With DFT-r2SCAN, we obtain for C40 VSi₂ (space group P6₂22) a ΔEf of -0.5 eV per atom. In the lab, it shows a formation enthalpy of -125.6 kJ/mol, or -0.4339 eV/atom (hexagonal). With r2SCAN+SOC, we obtain for F substituting for S (4-fold site) in Mo3S4 (space group R-3) (1 in 16) an energy of substitution of -1.2 eV. Calculations on ruthenium substituting for iridium in IrCs₃O₄ (space group I4/mmm) (1 in every 4 substituted) with DFT-r2SCAN yield an a-axis lattice constant of 6.824 Å, a length of lattice vector c of 7.857 Å and a volume change per atom of -0.055 %. With PET-MAD-S 1.6 (machine-learned potential), we obtain for the (010) surface of HgZnSSe (space group Pm) (10.1 Å film) a surface energy σ of 0.3 J m⁻². With DFT-HSE06, we obtain for Pd₄Ge(100) (space group Cmmm) (6.0-Å-thick slab) (remark: doubtful: it includes the strain energy of another functional's geometry) a surface energy σ of 1.3 J m⁻². Calculations on Se substituting for I (4-fold site) in BaI2 (space group P31m) (1 in 18) with DFT-PBEsol yield a calculated largest eigenvalue gap in the neighborhood of the Fermi level of 1.955 eV and a calculated electronic gap between occupied and empty levels of 0.551 eV. Calculations on antimony substituting for molybdenum (site 2 of 2) in Mo₂TiWS₈ (space group Pmm2) (1 in every 4 substituted) with rVV10 yield a mean density of states in a window of roughly ±0.4 eV centred on EF of 0.297 states/eV per atom. Calculations on ZnRh₂Ir(100) (space group I-4m2) (7.6-Å-thick slab) with DFT-r2SCAN yield a work function of 4.9 eV. Calculations on Ni₃Pt₃Ir(0001) (space group R-3) (8.6-Å-thick slab) with DFT-PBEsol yield a mean density of states in a window of roughly ±0.2 eV centred on EF of 1.704 states/eV per atom, a spin polarization P close to the Fermi level of -24.44 % and a highest spin magnetic moment among all atomic sites of 0.619 Bohr magnetons. Calculations on silver substituting for platinum (12-fold site) in InPt₅Ge (space group P4/mmm) (1 in every 20 substituted) with DFT-r2SCAN yield an energy of substitution of 0.1 eV. With WC, we obtain for a neutral Al-on-W antisite in WFe4Al (space group F-43m) (24-atom cell, from the pure elements) (remark: doubtful: it includes the strain energy of another functional's geometry) an energy of formation of -0.6 eV. With DFT (LDA), we obtain for the neutral nitrogen interstitial in Mg₁₅Si (space group P-6m2) (Si-rich environment, 48 atoms per supercell) (remark: doubtful: it includes the strain energy of another functional's geometry) an energy of formation of -2.3 eV.